DFT results

At the rev-vdW-DF2 level, the band of the Si-Si stretch of SiH2 bonded to two Si (mixed with the motion of the slab's own bonds; the lower in wavenumber of 2 such; one mode per cell) at the reacting site before the step SiH2* → Si* + H2(g) (bridging the two atoms of one dimer (Si and Si)) on (001)-oriented silicon (2×1 surface, bare apart from the active site) (2.4 nm² cell) (remark: less sure, as it couples to atoms that were held) shows a ν̃_harm of 412 cm-1. According to r²SCAN, a Zn atom (bonded to 3 O; 1.90 Å from the defect) at an O vacancy (charge 0; the missing O was bonded to 4 Zn; nearest metals Zn at 1.4 Å, Zn at 1.9 Å, Zn at 1.9 Å, Ga at 3.3 Å and Zn at 3.5 Å) in amorphous Ga-Zn oxide (Ga:Zn = 1:5) (remark: such values missed their lab check; a learned potential made the glass) has a ⁶⁷Zn NQCC (C_Q) of 26.6 MHz and a quadrupolar asymmetry parameter η$_{Q}$ of 0.14. At the LAK + Boltzmann transport with a constant mean free path level, ZrCu$_{2}$Zn (space group Fm-3m) (r2SCAN structure) (remark: the same calculation in r2SCAN missed its lab check) shows an initial slope dρ_H/dB of the ordinary Hall resistivity at 295 K (negative if electron-like) of 3.59 ×10⁻¹⁰ m³/C. According to HSE06 on r2SCAN geometries, an O atom (bonded to 2 In, 1 Ga and 1 Zn; 2.34 Å from the defect) at an O vacancy (charge +2; the missing O was bonded to 1 In, 1 Ga and 1 Zn; nearest metals Zn at 1.7 Å, In at 2.3 Å, Ga at 2.3 Å, Ga at 3.3 Å and Zn at 3.5 Å) in InGaZnO$_{4}$ in a low-density amorphous state at 4.75 g/cm³ (remark: such values missed their lab check; a learned potential made the glass) has a ¹⁷O quadrupole coupling constant (C_Q) of -4.46 MHz. According to HSE, a Re substitutional on Zr (Re$_{Zr}$) in monoclinic zirconium(IV) oxide (net spin 2 μB at charge -1 and 1 μB at charge -2, in a metastable form at charge -1) (remark: one charge is never the lowest (negative U); the spin is unsure; the host also self-traps holes; such values missed their lab check) has an emission linewidth at 0 K for hole capture by the -2 charge state of 0.48 eV. At the GGA-PBEsol level, tetragonal HfO$_{2}$ in P42/nmc with La at 12.5% and Ti at 6.25% of the cation sites and O vacancies at 3.12% of the O sites for charge neutrality (stress-free, one quasi-random Hf26La4Ti2O62 cell) (remark: the same calculation in r2SCAN+rVV10 missed its lab check; the tetragonal cell is distorted, and is tetragonal only on average) shows an average clamped static dielectric constant of 30.6, a minimum principal static dielectric constant (clamped, constant strain) of 25.7, an intermediate principal static dielectric constant at constant strain of 27.6 and a greatest principal value of the static relative permittivity tensor at zero strain change of 38.3. At the ωB97M-V/C-PCM//B3LYP-D4 level, aqueous-phase hydrolytic Si–Cl bond scission facilitated by HF in the SiH$_{2}$(SiH$_{3}$)–Cl cluster representing a halogen-etched Si surface (3 further explicit waters, etchant at 1 mol/L, an alternative to the lowest path found, direct path with no adduct) (remark: this method missed its lab check) shows an effective activation Gibbs energy at 25 °C (maximum rise above the lowest preceding minimum, reactants included) of 53.1 kJ/mol. At the DD-PBE0 level, interstitial H in amorphous In-Ga-Zn-O with an In:Ga:Zn atomic ratio of 1:2:1 (mean over sites) (remark: a learned potential made the glass; not checked against measurements) shows a minimum single-hop proton migration barrier to another O, q = +1 of 0.81 eV. At the PBE0-D3(BJ)//ωB97X-D3(BJ) level, the gas-phase dissociative electron attachment e⁻ + SiH2(PMe3) → SiH(PMe3)⁻ + H (remark: not checked against measurements) shows a thermochemical onset at 0 K of 2.70 eV. At the r2SCAN+rVV10 level, the reaction OH(surface) + HCl(g) → Cl(surface) + H2O(g) on hydroxylated rutile SnO2(110), with 4.7 terminal OH and 4.7 bridging OH per nm², after replacing 7.0 OH per nm² by Cl (1.29 nm² cell) (remark: not checked against measurements; sensitive to the slab's thickness) shows an avg. reaction energy, zero to current coverage of -0.12 eV and a mean differential reaction energy over the coverage step from 4.7 per nm² to this coverage of 0.21 eV. At the r2SCAN on HSE06 geometries level, a vacancy of C next to a vacancy of Si in 3C-SiC (space group F-43m) (3C polytype, charge 0, spin 1, about C3v symmetry, nucleus: Si with 4 C at 1.83 to 1.91 Å, 1.83 Å from the atom with the most spin, mean of 6 alike) shows an atomic spin population (Voronoi partitioning) of 0.008 electrons. At the scalar-relativistic CCSD(T) level, an isolated system of one neutral lithium atom and one neutral niobium atom (lowest electronic state found, classical scattering by the repulsive part of the potential, by centre-of-mass energy) (remark: not checked against measurements) shows a momentum-transfer cross section at 100 eV of 1.98 Å², a momentum-transfer cross section at 300 eV of 1.02 Å², a momentum-transfer cross section at 1000 eV of 0.438 Å² and a momentum-transfer cross section at 3000 eV of 0.163 Å². At the RPBE ΔSCF on r2SCAN+rVV10 geometries level, a Ga atom (bonded to 3 C, and to O of the surface) of intact adsorbed GaMe3 on Mo(110), with half a layer of O in threefold hollows (2×1) (coverage 0.89 per nm²) (remark: its lab check passed, but had no case like this; its calibration, in a metal, may not carry over; at best metastable, as a reacted form is lower) shows a Ga 2p3/2 binding energy (referenced to the Fermi level, calibrated to one measured line) of 1116.54 eV. According to RPBE, P on an interfacial Si site (coincidence interface, Si-terminated CoSi$_{2}$(111) / Ti(0001)) (one solute atom per 0.86 nm², matched at 7:12 surface cells, rotated by 10.9°, Ti strained by -2.2% and -2.2%) (remark: the same calculation in r2SCAN missed its lab check; an idealized interface, with no sites tried inside the Ti; the partner has distorted; the fracture surfaces are metastable; the interface was relaxed in a higher electronic state; the conductor would break within itself first) has a free-surface minus interface segregation energy per solute atom (Rice-Wang, negative = embrittling), with the solute on the CoSi$_{2}$ fracture surface of -0.22 eV. At the HSE06-D3(BJ)//r2SCAN+rVV10 level, the reaction O-Hf(NEtMe)3* + N2H4 → O-Hf(NEtMe)2(NHNH2)* + HNEtMe (co-reactant's ligand exchange; following O-H* + Hf(NEtMe)4 → O-Hf(NEtMe)3* + HNEtMe; the grafted Hf is bonded to one O and one OH of the surface) on alpha-cristobalite SiO$_{2}$ (101) surface, single silanol coverage 4.9 /nm² (1.63 nm² cell) (remark: r2SCAN+rVV10 missed its lab check on barriers; a barrierless path may exist; a higher saddle may lie on the way; a lower path may exist; other bonds change too) shows a ΔE‡_rev (adsorbed products) of 1.45 eV. At the r²SCAN level, O-vacancy defect in a sandwich of Mo(110), amorphous Al$_{2}$O$_{3}$ and Mo(110) (3.3 Å from the electrode's outer plane at interface 2, in the amorphous Al2O3, at a site bonded to 3 Al, 8.9×10¹³ per cm²) (remark: one site in one model) shows a defect-induced gain in Bader electrons of the electrode of 0.91 and a minimum Al–Al separation across the vacancy of 3.02 angstrom. According to r2SCAN+rVV10 on rev-vdW-DF2 geometries, an ordered monolayer of the thiol C4H10S (R-SH → RS* + ½ H2, R = butyl) on (111) face of bare silver (remark: this kind of calculation missed its lab check; without the metal adatoms that real thiolates bind) has a surface density that minimises the energy per adsorbed molecule (3.97, 4.63 and 5.56 compared) of 3.97 molecules/nm². According to LAK on r2SCAN geometries, an O atom (bonded to 2 In and 2 Ga at 1.88 to 2.27 Å) in amorphous InGaO_x (In/Ga = 1/1) (defect-free, quenched sample 4) (remark: such values missed their lab check; a learned potential made the glass) has a ¹⁷O quadrupole coupling constant (C_Q) of -3.21 MHz. At the PBE0-D3(BJ) level, the gas-phase reaction SiMe3(OMe) + H2O → SiMe2(OH)(OMe) + CH4 (remark: not checked against measurements; the barrier from the reactants' complex may be much higher) shows an enthalpy of activation at 298 K (one step, relative to separated reactants) of 172.7 kJ/mol and a single-step activation entropy from isolated reactants at T = 298 K, p = 1 bar of -155 J/(mol K). According to GGA-PBEsol, a Sb substitutional on Ni (Sb$_{Ni}$) in beta-nickel monoaluminide (remark: not checked against measurements) has a relaxation volume of 16.0 Å3, a formation energy sensitivity to equibiaxial tensile strain in the (001) plane, ∂E$_{form}$/∂ε of -120 meV/% and a slope of defect formation energy vs. axial tensile strain, uniaxial stress in the [100] direction of -36 meV/%. At the HSE level, an O substitutional on N (O$_{N}$) in hexagonal boron nitride (at the measured lattice, charge 0, spin 1/2, about Cs symmetry, nucleus: B with 2 N at 1.47 Å and 1 O at 1.61 Å, with the most spin) (remark: in a test radical the isotropic part was over 25% off the all-electron value) shows an isotropic ¹¹B hyperfine coupling constant of 343 MHz and a dipolar hyperfine coupling T of ¹¹B (A∥ = a$_{iso}$ + 2T) of 36.1 MHz. According to PBE0-D3(BJ) on r2SCAN+rVV10 geometries, the reaction Si-C + H2O → Si-OH + H-C of one molecule with one Si-C bond in a-SiC:H with 42 at.% H (modeled as Si$_{40}$C$_{44}$H$_{60}$) (at one 1.9 Å bond picked for a low transition state, with the attacked Si bonded to 4 C, and the leaving C to 4 Si at angles of 86°, 121° and 122° to the bond) (remark: the glass is a bond-switching model) has a calculated gamma-point energy gap of the simulation cell before exposure to the molecule of 4.32 eV, a calculated Γ-point band gap of the supercell in the pre-reaction complex of 4.33 eV, a calculated HOMO–LUMO gap of the transition-state cell at Γ of 4.28 eV and a calculated band gap E$_{g}$ of the simulation cell (Γ point, product) of 4.19 eV. According to r2SCAN ΔSCF on HSE06 geometries, an O atom (bonded to 1 Si at 1.56 Å and 1 Ga at 1.78 Å with an angle of 143°; 5.1 Å from the defect's centre; 1.7 Å into the amorphous SiO2 from the interface at the N face (000-1) of GaN) at interstitial H (charge -1; 3.7 Å into the amorphous SiO2 from the interface at the N face (000-1) of GaN) in a stack of slab of GaN with SiO$_{2}$-covered polar faces (remark: atoms' shifts narrowly missed their lab check; one small model of the interface) has an O 1s XPS peak shift toward higher binding energy from the average position inside the amorphous SiO$_{2}$ before the defect is introduced of -1.75 eV. According to HSE06 on r2SCAN geometries, an O atom (bonded to 4 In; 2.83 Å from the defect) at an O vacancy (charge 0; the missing O was bonded to 3 In and 1 Ga; nearest metals Ga at 1.6 Å, In at 1.9 Å, In at 2.4 Å, In at 2.5 Å and In at 3.7 Å) in amorphous InGaO_x (In/Ga = 3/1) (remark: such values missed their lab check; a learned potential made the glass) has a ¹⁷O quadrupole coupling constant (C_Q) of -3.11 MHz. At the B2GP-PLYP-D3(BJ)//ωB97X-D3(BJ) level, the gas-phase dissociative ionization e⁻ + FeCpH(CO)2 → FeCp(CO)2 + H⁺ + 2 e⁻ (remark: not checked against measurements; spin-contaminated) shows a thermochemical onset at 0 K of 16.63 eV. At the r2SCAN+rVV10 level, O dopant on the N sublattice at the (21-30)-plane 180° domain wall in wurtzite AlN (an IDB* with a kink every 2½ cells, whose step moves those kinks, charge +1, one defect per 123 Å² of wall) (remark: not checked against measurements) shows an activation energy for motion of an equal area of pristine domain wall of 1.518 eV. At the r2SCAN+rVV10 level, a full inhibitor layer of butanethiol (bound by BuSH + OH* → C4H9S* + H2O) on amorphous MoO$_{3}$ surface bearing 4.1 OH groups per square nanometer, a model of the native oxide on Mo metal (1.46 nm² cell, 4.1 molecules per nm²) (remark: this method missed its lab check on layers' densities and losses; one patch of a glass that a learned potential made; the full layer is unfavourable at 200 °C and 100 Pa; this layer may not form) shows an average ΔE of reaction per molecule of -0.10 eV and a reaction energy for returning the most weakly bound molecule to the layer of 0.26 eV. At the r2SCAN on r2SCAN+rVV10 geometries level, a surface Ru atom (bonded to 9 Ru, and to Ta of the adsorbate; 0.1 Å above the adsorbate-free surface's top heavy atom) beside reacted Ta(NMe2)5 (split into C8H24N4Ta (on Ru) and C2H6N (on Ru)) on clean (0001) surface of ruthenium (coverage 0.99 per nm²) (remark: other products may be lower) shows a ground-state partial charge on Ru from Bader analysis of -0.36 e and a Bader atomic charge q(Ru) in the core-hole final state, hole charge counted of -0.61 e. At the HSE level, substitutional N on the O site in amorphous In-Zn-O (In:Zn = 5:1) (at an O site originally bonded to In at 2.04 Å, In at 2.11 Å, In at 2.15 Å, Fermi level at the conduction band minimum, against ½N2 and ½O2) (remark: a learned potential made the glass; not checked against measurements, and a related check on crystals missed; one site in one model) shows an energy required to form the defect in charge state +1 of 5.46 eV and an energy required to form the defect in charge state -1 of 4.29 eV. At the r2SCAN+rVV10 level, Mo(CO)6 adsorbed on a full inhibitor layer of CF3COOH (bound by CF3COOH → C2OF3* + O* + ½ H2; 3.4 per nm²) on bare tungsten(110) (1.48 nm² cell) shows a shortest C–W distance between the molecule and the surface (C in the molecule, W in the surface) of 2.13 angstrom, a shortest O–W distance between the molecule and the surface (O in the molecule, W in the surface) of 2.06 angstrom, a vertical position of the precursor's Mo atom relative to the topmost non-hydrogen atom of the unperturbed layer, positive above of -0.7 angstrom and a q$_{Bader}$ of the adsorbed molecule of -1.10 e. At the ωB97M-V//ωB97X-D3(BJ) level, the gas-phase dissociation Co(tmeda)⁻ (in loosely held pieces) → Co⁻ + tmeda (tmeda: tetramethylethylenediamine) (remark: not checked against measurements) shows a 0 K dissociation energy of 0.24 eV. According to r2SCAN+rVV10, polar o-Hf$_{0.5}$Zr$_{0.5}$O$_{2}$ with 9.38% of the cations replaced by Ce (stress-free, one quasi-random Zr15Hf14Ce3O64 cell) has a unit-cell edge length a of 5.279 angstrom, a b-axis lattice constant of 5.081 angstrom and a lattice constant c of 5.109 angstrom.